AlV₆Zn [Amm2] was studied in r2SCAN+rVV10, where its density of states within about 0.2 eV of the Fermi level equals 0.869 states/eV per atom.

Ac₂INSe [C2/m] was studied in DFT-r2SCAN, where its mean electron effective mass equals 0.39 electron masses.

Within PET-OMat-S (machine-learned potential), AgS [C2/m] is found to have a highest zone-centre vibration of the computed cell of 303.3 cm⁻¹.

Within HSE12, CoNbRuSi₂ [I4̄m2] is found to have a volume of 13.5 Å³ per atom.

Within AM05, AuScSi [F4̄3m] is found to have a calculated band gap of 0.40 eV.

Ag₂S₅Sb₂Se [Cm] was studied in mBEEF (remark: doubtful: the cell and its end members may not have kept one structure), where its energy of mixing from AgSbSe3 and AgSbS3 in the Cmcm structure equals 4.392 meV/atom.

As measured, InAs0.4Sb0.6 (alloy, F-43m) has an optical gap of 0.1 eV (298 K, approximate composition of gap minimum; may be raised by Moss-Burstein shift, optical absorption). Within r2SCAN0, ordered InAs₀.₄Sb₀.₆ [Imm2] is found to have a calculated smallest direct gap of 0.820 eV.

Within DFT-PBEsol, Ge₂Ru₂Sr [I4/mmm] (remark: doubtful: it relaxed to a cell whose proportions differ from the given one's by over 8%) is found to have a volume of 18.7 Å³ per atom.

MgPt6Si [P4/mmm] was studied in MS2, where its formation energy equals -0.48 eV per atom.

Within DFT-r2SCAN, IrTaZr₂ [Cmmm] is found to have a density of states within about 0.4 eV of the Fermi level of 0.844 states/eV per atom and a highest zone-centre vibration of the computed cell of 214.1 cm⁻¹.

Within DFT-HSE06, GaAlN2 [R-3m] (+4.5% shear strain between [0001] and [1-100]) is found to have a calculated smallest direct gap of 3.876 eV.

Within PBEsol+D3(BJ), α-Ga₂O₃ (remark: doubtful: it includes the strain energy of another functional's geometry) is found to have an energy relative to the C2/m structure of -64.44 meV/atom.

Within SCAN, C₆HfNb₃Ta₂ [P4mm] is found to have a density of states within about 0.4 eV of the Fermi level of 0.325 states/eV per atom.

Within DFT-PBEsol, GeMgO₃ ilmenite is found to have a shear modulus (Hill average) of 99.78 GPa, a Young's modulus (Hill average) of 252.2 GPa, an elastic constant C11 of 357.1 GPa, an elastic constant C12 of 138.1 GPa, an elastic constant C13 of 84.39 GPa and an elastic constant C33 of 291.7 GPa.

Measurements on TiO2 (phase not stated) find a static permittivity of 100 (same at 1 MHz). TiO2(B) [C2/m] was studied in DFT-PBEsol, where its static dielectric constant equals 31.7.

Within PET-OMat-S (machine-learned potential), ordered Ba₀.₅Sr₀.₅Au₂ [P6/mmm] is found to have a lowest optical phonon at the zone centre (negative if imaginary) of 37.31 cm⁻¹.

As measured, NaTaO3 (perovskite, Pnma) has a band gap of 4.0 eV (powder, solid-state synthesis at 850 °C). cubic NaTaO3 [Pm-3m] was studied in DFT-HSE06, where its calculated smallest direct gap equals 4.560 eV.

In experiments on Cd0.4Zn0.6O (alloy, wurtzite, P63mc), the optical gap is 2.95 eV (direct, electrodeposited polycrystalline film, optical transmission). ordered Cd₀.₄Zn₀.₆O [I4̄m2] was studied in DFT-HSE06, where its calculated band gap equals 1.59 eV.

Within BLYP, MgSnTe₂ [R3̄m] (at 0.5 GPa) is found to have a density of states within about 0.2 eV of the Fermi level of 0.021 states/eV per atom.

Within GFN1-xTB (tight binding), wurtzite AlP (-1.6% biaxial strain in the (0001) plane) is found to have a volume of 21.0 Å³ per atom.

AgAlGeO₄ [I4̄] was studied in DFT-r2SCAN (remark: without LO-TO splitting), where its highest zone-center phonon frequency equals 885 cm⁻¹.

Al₂Ga₅P₃Sb₄ [R3m] (at 6 GPa) was studied in DFT-r2SCAN, where its lowest optical phonon at the zone centre (negative if imaginary) equals 29.58 cm⁻¹.

Within DFT-PBEsol, Lu2TaNbSe8 [C2] is found to have a formation energy of -1.04 eV per atom.

Cd4TeSe3 [Pm-3m] was studied in DFT-PBEsol, where its volume equals 23.6 Å³ per atom.